First-principles data

Q: What does DFT-r2SCAN give for Ba3Nb2O7 in I4/mmm, #139?
A: The transport spin polarization (negative if minority spins dominate) is 0.00 %, the minimum directional plasma frequency is 0.94 eV, the plasma frequency maximized over polarization directions is 3.99 eV, the ρλ is 24.4 10⁻¹⁶ Ω m², the ρλ along the best axis is 16.8 10⁻¹⁶ Ω m² and the ρλ figure of merit along the least favorable axis is 258.7 10⁻¹⁶ Ω m².

Q: What does DFT-r2SCAN give for Tm11S14 in C2/m?
A: The transport spin polarization (negative if minority spins dominate) is 0.00 %, the minimum directional plasma frequency is 0.85 eV, the plasma frequency maximized over polarization directions is 3.76 eV, the ρλ is 33.4 10⁻¹⁶ Ω m², the ρλ along the best axis is 19.7 10⁻¹⁶ Ω m² and the ρλ figure of merit along the least favorable axis is 221.4 10⁻¹⁶ Ω m².

Q: What does DFT-r2SCAN give for YB4 in P4/mbm, #127?
A: The transport spin polarization (negative if minority spins dominate) is 0.00 %, the minimum directional plasma frequency is 2.92 eV, the plasma frequency maximized over polarization directions is 4.04 eV, the ρλ is 31.0 10⁻¹⁶ Ω m², the ρλ along the best axis is 21.3 10⁻¹⁶ Ω m² and the ρλ figure of merit along the least favorable axis is 40.1 10⁻¹⁶ Ω m².

Q: What does DFT-r2SCAN give for ThCoGe in Pnma, #62?
A: The transport spin polarization (negative if minority spins dominate) is 7 %, the minimum directional plasma frequency is 1.13 eV, the plasma frequency maximized over polarization directions is 1.57 eV, the ρλ is 91.3 10⁻¹⁶ Ω m², the ρλ along the best axis is 67.8 10⁻¹⁶ Ω m² and the ρλ figure of merit along the least favorable axis is 121.1 10⁻¹⁶ Ω m².

Task: estimate the DFT-r2SCAN result for GaAl2C in P6_3/mmc, #194.
Answer: transport spin polarization (negative if minority spins dominate) 0.00 %, minimum directional plasma frequency 3.29 eV, plasma frequency maximized over polarization directions 6.50 eV, ρλ 17.4 10⁻¹⁶ Ω m², ρλ along the best axis 13.9 10⁻¹⁶ Ω m² and ρλ figure of merit along the least favorable axis 34.9 10⁻¹⁶ Ω m²

Task: estimate the DFT-r2SCAN result for Sr2MgSnO6 in Fm-3m, #225.
Answer: transport spin polarization (negative if minority spins dominate) -100 %, minimum directional plasma frequency 2.28 eV, plasma frequency maximized over polarization directions 2.28 eV, ρλ 27.0 10⁻¹⁶ Ω m², ρλ along the best axis 27.0 10⁻¹⁶ Ω m² and ρλ figure of merit along the least favorable axis 27.0 10⁻¹⁶ Ω m²

Task: estimate the DFT-r2SCAN result for D03 TaW3.
Answer: transport spin polarization (negative if minority spins dominate) 0.00 %, minimum directional plasma frequency 7.03 eV, plasma frequency maximized over polarization directions 7.03 eV, ρλ 9.5 10⁻¹⁶ Ω m², ρλ along the best axis 9.5 10⁻¹⁶ Ω m² and ρλ figure of merit along the least favorable axis 9.5 10⁻¹⁶ Ω m²

Q: What does DFT-r2SCAN give for GaSn3Sb4 in Pm-3m?
A: The transport spin polarization (negative if minority spins dominate) is 0.00 %, the minimum directional plasma frequency is 7.62 eV, the plasma frequency maximized over polarization directions is 7.62 eV, the ρλ is 10.6 10⁻¹⁶ Ω m², the ρλ along the best axis is 10.6 10⁻¹⁶ Ω m² and the ρλ figure of merit along the least favorable axis is 10.6 10⁻¹⁶ Ω m².

Task: estimate the DFT-r2SCAN result for antifluorite Be2Si.
Answer: transport spin polarization (negative if minority spins dominate) 0.00 %, minimum directional plasma frequency 3.18 eV, plasma frequency maximized over polarization directions 3.18 eV, ρλ 32.9 10⁻¹⁶ Ω m², ρλ along the best axis 32.9 10⁻¹⁶ Ω m² and ρλ figure of merit along the least favorable axis 32.9 10⁻¹⁶ Ω m²

Task: estimate the DFT-r2SCAN result for As3Te2 in R-3m, #166.
Answer: transport spin polarization (negative if minority spins dominate) 0.00 %, minimum directional plasma frequency 4.49 eV, plasma frequency maximized over polarization directions 5.61 eV, ρλ 14.4 10⁻¹⁶ Ω m², ρλ along the best axis 12.8 10⁻¹⁶ Ω m² and ρλ figure of merit along the least favorable axis 19.3 10⁻¹⁶ Ω m²

Q: What does DFT-r2SCAN give for Ca2Ni in Pnma?
A: The transport spin polarization (negative if minority spins dominate) is 0.00 %, the minimum directional plasma frequency is 2.51 eV, the plasma frequency maximized over polarization directions is 2.81 eV, the ρλ is 26.8 10⁻¹⁶ Ω m², the ρλ along the best axis is 24.5 10⁻¹⁶ Ω m² and the ρλ figure of merit along the least favorable axis is 32.9 10⁻¹⁶ Ω m².

Task: estimate the DFT-r2SCAN result for Al4Si in R-3m, #166.
Answer: transport spin polarization (negative if minority spins dominate) 0.00 %, minimum directional plasma frequency 11.04 eV, plasma frequency maximized over polarization directions 11.12 eV, ρλ 6.0 10⁻¹⁶ Ω m², ρλ along the best axis 5.9 10⁻¹⁶ Ω m² and ρλ figure of merit along the least favorable axis 6.3 10⁻¹⁶ Ω m²

Task: estimate the r²SCAN+rVV10 result for Ca2TiNbO6 in R-3, #148.
Answer: transport spin polarization (negative if minority spins dominate) 0.00 %, rms group velocity of electrons at the Fermi energy 4.43 10⁵ m/s, minimum directional plasma frequency 3.29 eV, ρλ 19.5 10⁻¹⁶ Ω m², ρλ along the best axis 18.4 10⁻¹⁶ Ω m² and ρλ figure of merit along the least favorable axis 20.1 10⁻¹⁶ Ω m²

Q: What does DFT-r2SCAN give for Sn4Sb in P-3m1, #164?
A: The transport spin polarization (negative if minority spins dominate) is 0.00 %, the minimum directional plasma frequency is 0.90 eV, the plasma frequency maximized over polarization directions is 1.02 eV, the ρλ is 242.4 10⁻¹⁶ Ω m², the ρλ along the best axis is 231.3 10⁻¹⁶ Ω m² and the ρλ figure of merit along the least favorable axis is 268.0 10⁻¹⁶ Ω m².

Task: estimate the DFT-r2SCAN result for Ag2Au4Bi in Cmcm.
Answer: transport spin polarization (negative if minority spins dominate) 0.00 %, minimum directional plasma frequency 5.36 eV, plasma frequency maximized over polarization directions 6.38 eV, ρλ 13.1 10⁻¹⁶ Ω m², ρλ along the best axis 11.3 10⁻¹⁶ Ω m² and ρλ figure of merit along the least favorable axis 15.7 10⁻¹⁶ Ω m²

Task: estimate the DFT-r2SCAN result for cubic perovskite BaNbO3 in Pm-3m, #221.
Answer: transport spin polarization (negative if minority spins dominate) 0.00 %, minimum directional plasma frequency 4.69 eV, plasma frequency maximized over polarization directions 4.69 eV, ρλ 15.2 10⁻¹⁶ Ω m², ρλ along the best axis 15.2 10⁻¹⁶ Ω m² and ρλ figure of merit along the least favorable axis 15.2 10⁻¹⁶ Ω m²

Q: What does r²SCAN+rVV10 give for TlBiSe2 in P4/mmm, #123?
A: The transport spin polarization (negative if minority spins dominate) is 0.00 %, the rms group velocity of electrons at the Fermi energy is 8.15 10⁵ m/s, the minimum directional plasma frequency is 3.57 eV, the ρλ is 30.9 10⁻¹⁶ Ω m², the ρλ along the best axis is 25.4 10⁻¹⁶ Ω m² and the ρλ figure of merit along the least favorable axis is 34.7 10⁻¹⁶ Ω m².

Task: estimate the DFT-r2SCAN result for Sb4AsTe4 in P-3m1, #164.
Answer: transport spin polarization (negative if minority spins dominate) 0.00 %, minimum directional plasma frequency 3.90 eV, plasma frequency maximized over polarization directions 5.15 eV, ρλ 18.4 10⁻¹⁶ Ω m², ρλ along the best axis 16.1 10⁻¹⁶ Ω m² and ρλ figure of merit along the least favorable axis 25.5 10⁻¹⁶ Ω m²

Task: estimate the DFT-r2SCAN result for Au2SnSb in P6_3/mmc, #194.
Answer: transport spin polarization (negative if minority spins dominate) 0.00 %, minimum directional plasma frequency 6.23 eV, plasma frequency maximized over polarization directions 6.57 eV, ρλ 12.0 10⁻¹⁶ Ω m², ρλ along the best axis 11.6 10⁻¹⁶ Ω m² and ρλ figure of merit along the least favorable axis 12.8 10⁻¹⁶ Ω m²

Task: estimate the r²SCAN+rVV10 result for CuHgZn in Imma, #74.
Answer: transport spin polarization (negative if minority spins dominate) 0.00 %, rms group velocity of electrons at the Fermi energy 11.61 10⁵ m/s, minimum directional plasma frequency 6.88 eV, ρλ 12.1 10⁻¹⁶ Ω m², ρλ along the best axis 11.4 10⁻¹⁶ Ω m² and ρλ figure of merit along the least favorable axis 13.0 10⁻¹⁶ Ω m²

Task: estimate the DFT-r2SCAN result for ScGe3 in Cmcm, #63.
Answer: transport spin polarization (negative if minority spins dominate) 0.00 %, minimum directional plasma frequency 3.44 eV, plasma frequency maximized over polarization directions 6.16 eV, ρλ 14.9 10⁻¹⁶ Ω m², ρλ along the best axis 11.6 10⁻¹⁶ Ω m² and ρλ figure of merit along the least favorable axis 29.1 10⁻¹⁶ Ω m²

Task: estimate the DFT-r2SCAN result for Zr5NCl3 in P-3m1.
Answer: transport spin polarization (negative if minority spins dominate) 0.00 %, minimum directional plasma frequency 0.01 eV, plasma frequency maximized over polarization directions 2.02 eV, ρλ 41.7 10⁻¹⁶ Ω m², ρλ along the best axis 27.8 10⁻¹⁶ Ω m² and rms group velocity of electrons at the Fermi energy 1.88 10⁵ m/s

Q: What does DFT-r2SCAN give for GaAl4 in I4/m, #87?
A: The transport spin polarization (negative if minority spins dominate) is 0.00 %, the minimum directional plasma frequency is 11.41 eV, the plasma frequency maximized over polarization directions is 11.51 eV, the ρλ is 5.8 10⁻¹⁶ Ω m², the ρλ along the best axis is 5.8 10⁻¹⁶ Ω m² and the ρλ figure of merit along the least favorable axis is 5.9 10⁻¹⁶ Ω m².

Q: What does r²SCAN+rVV10 give for LiHf4S7 in R3m?
A: The transport spin polarization (negative if minority spins dominate) is 0.00 %, the rms group velocity of electrons at the Fermi energy is 6.47 10⁵ m/s, the minimum directional plasma frequency is 0.07 eV, the ρλ is 27.5 10⁻¹⁶ Ω m², the ρλ along the best axis is 18.3 10⁻¹⁶ Ω m² and the Drude plasma frequency for E ∥ a is 4.25 eV.

Q: What does r²SCAN+rVV10 give for InSn3 in Pm-3m, #221?
A: The transport spin polarization (negative if minority spins dominate) is 0.00 %, the rms group velocity of electrons at the Fermi energy is 14.63 10⁵ m/s, the minimum directional plasma frequency is 9.94 eV, the ρλ is 7.7 10⁻¹⁶ Ω m², the ρλ along the best axis is 7.7 10⁻¹⁶ Ω m² and the ρλ figure of merit along the least favorable axis is 7.7 10⁻¹⁶ Ω m².

Task: estimate the DFT-r2SCAN result for TiGa3 in I4/mmm.
Answer: transport spin polarization (negative if minority spins dominate) 0.00 %, minimum directional plasma frequency 3.07 eV, plasma frequency maximized over polarization directions 4.72 eV, ρλ 19.3 10⁻¹⁶ Ω m², ρλ along the best axis 15.8 10⁻¹⁶ Ω m² and ρλ figure of merit along the least favorable axis 34.0 10⁻¹⁶ Ω m²

Task: estimate the DFT-r2SCAN result for In2MoS2 in P6_3/mmc, #194.
Answer: transport spin polarization (negative if minority spins dominate) 0.00 %, minimum directional plasma frequency 2.91 eV, plasma frequency maximized over polarization directions 7.82 eV, ρλ 14.6 10⁻¹⁶ Ω m², ρλ along the best axis 11.0 10⁻¹⁶ Ω m² and ρλ figure of merit along the least favorable axis 42.0 10⁻¹⁶ Ω m²

Task: estimate the r²SCAN+rVV10 result for LiIn2S4 in Fd-3m, #227.
Answer: transport spin polarization (negative if minority spins dominate) -97 %, rms group velocity of electrons at the Fermi energy 2.04 10⁵ m/s, minimum directional plasma frequency 1.60 eV, ρλ 42.9 10⁻¹⁶ Ω m², ρλ along the best axis 42.9 10⁻¹⁶ Ω m² and ρλ figure of merit along the least favorable axis 42.9 10⁻¹⁶ Ω m²

Task: estimate the DFT-r2SCAN result for Mg2PbN in P6_3/mmc, #194.
Answer: transport spin polarization (negative if minority spins dominate) 0.00 %, minimum directional plasma frequency 2.08 eV, plasma frequency maximized over polarization directions 7.30 eV, ρλ 14.8 10⁻¹⁶ Ω m², ρλ along the best axis 10.8 10⁻¹⁶ Ω m² and ρλ figure of merit along the least favorable axis 56.6 10⁻¹⁶ Ω m²

Task: estimate the DFT-r2SCAN result for Cu3SeS2 in P-3m1, #164.
Answer: transport spin polarization (negative if minority spins dominate) 0.00 %, minimum directional plasma frequency 1.23 eV, plasma frequency maximized over polarization directions 3.91 eV, ρλ 23.1 10⁻¹⁶ Ω m², ρλ along the best axis 16.2 10⁻¹⁶ Ω m² and ρλ figure of merit along the least favorable axis 156.0 10⁻¹⁶ Ω m²

Q: What does DFT-r2SCAN give for Au4Hg3Zn in P4/mmm, #123?
A: The transport spin polarization (negative if minority spins dominate) is 0.00 %, the minimum directional plasma frequency is 7.53 eV, the plasma frequency maximized over polarization directions is 7.88 eV, the ρλ is 10.9 10⁻¹⁶ Ω m², the ρλ along the best axis is 10.8 10⁻¹⁶ Ω m² and the ρλ figure of merit along the least favorable axis is 11.0 10⁻¹⁶ Ω m².

Q: What does r²SCAN+rVV10 give for CsCl-type PdIn?
A: The transport spin polarization (negative if minority spins dominate) is 0.00 %, the rms group velocity of electrons at the Fermi energy is 11.91 10⁵ m/s, the minimum directional plasma frequency is 8.07 eV, the ρλ is 9.0 10⁻¹⁶ Ω m², the ρλ along the best axis is 9.0 10⁻¹⁶ Ω m² and the ρλ figure of merit along the least favorable axis is 9.0 10⁻¹⁶ Ω m².